[r2SCAN+D3(BJ)] ZrHf2S3Se3 (#156) (remark: without LO-TO splitting): maximum zone-center phonon frequency (no LO-TO splitting) = 331 1/cm
[HSE06] NaKZnS2 (#156): theoretical lowest direct band-gap energy E_dir = 1.340 eV
[GGA-PBEsol] Mo4RuAlN2 (P-6m2): density of states within about 0.2 eV of the Fermi energy = 0.716 states/eV per atom, GH = 103.0 GPa, Young's modulus (Voigt–Reuss–Hill average) = 275.1 GPa, elastic tensor component C11 = 387.1 GPa, elastic tensor component C12 = 209.7 GPa, elastic tensor component C13 = 211.5 GPa
[HSE06] Hf4PtPd (#123), uniaxial strain ε = +1.2% along [001]: volume = 19.6 Å³/atom
[r²SCAN] Cu3Ir4Ge2 (#164): lowest zone-center optical phonon frequency (negative if imaginary) = 80.63 1/cm
[GGA-PBEsol] Tl3Cd2Cl7 (I4/mmm): me* = 0.46 m₀
[GGA-PBEsol] Sc2HfTe4 (#65): volume = 26.7 Å³/atom
[MACE-MPA-0 (machine-learned potential)] Cd4SnGeO8 (#12), biaxially strained by +1.5% in the (010) plane (remark: without LO-TO splitting): maximum zone-center phonon frequency (no LO-TO splitting) = 584 1/cm